First-principles data

Task: estimate the r2SCAN result for interstitial Mo in cubic BAs (F-43m) (neutral).
Answer: distance from Mo to B (the nearest B) 2.14 Å, stretching force constant between Mo and B (the nearest B) 6.1 eV/Å², distance from Mo to B (the 2nd to 4th nearest B) 2.16 Å, stretching force constant between Mo and B (the 2nd to 4th nearest B) 6.1 eV/Å², distance from Mo to As (the 6 nearest As) 2.56 Å and stretching force constant between Mo and As (the 6 nearest As) 8.8 eV/Å²